Calculated properties

At the r2SCAN level, Ca3IrC4 (space group Immm, no. 71) shows a crystal density of 5.17 g/cm³, an energy above the convex hull of competing phases of 182 meV per atom, a cohesive energy of 5.62 eV atom⁻¹ and a DOS at the Fermi level of 0.53 per eV per atom.